Task: estimate the vdW-DF2 result for Cu1 H3 K1 (I4/mmm, No. 139).
Answer: E_f -0.20 eV per atom

Q: What does MACE-MPA-0 (machine-learned potential) give for Ag1 Cu1 O4 Pd1 (Imma, No. 74) (-1% equibiaxial strain in (001))?
A: The atomic volume is 12.3 Å^3/atom.

Q: What does r²SCAN give for Cr6IrRh (Pm-3) (+2% biaxial strain in the (001) plane, other dimensions held)?
A: The mean nearest-neighbor separation is 2.370 Å, the min. Ir–1NN distance is 2.586 Å and the distance from Ir to its farthest first-shell neighbor is 2.608 Å.

Task: estimate the GGA-PBEsol result for Al1 Cu1 Si1 Te4 (I-4, No. 82) (-2% equibiaxial strain in (001)).
Answer: total energy per atom referenced to zero strain 2.917 meV per atom and ⟨σ_∥⟩ (tension positive) -0.848 GPa